Computed values

| Formula | Space group | Case | Method | Result |
|---|---|---|---|---|
| Ni4Cu5Al3 | P3m1 | - | r²SCAN | average volume per atom 11.5 Å^3/atom |
| Co3Cu3Sn2 | #47 | - | PBEsol+SOC | mean density of states in a window of roughly ±0.2 eV centred on EF 0.948 states/eV per atom; largest single-site spin moment (m_max) 0.771 Bohr magnetons; maximum absolute local orbital moment 0.071 Bohr magnetons |
| LaCuSe2 | P63/mmc | - | TASK | strong-absorption onset (α = 10 μm⁻¹) 3.189 eV; reflectance (589 nm) 14.73 %; refractive index at a wavelength of 589 nm 2.245; k at 589 nm 0.000; refractive index at a wavelength of 193 nm 2.096; k at 193 nm 1.344 |
| CdI2-type VTe2 | - | ε_[0001] = +1%, uniaxial | rev-vdW-DF2+SOC | mean density of states in a window of roughly ±0.2 eV centred on EF 0.735 states/eV per atom; largest single-site spin moment (m_max) 0.796 Bohr magnetons; maximum absolute local orbital moment 0.011 Bohr magnetons |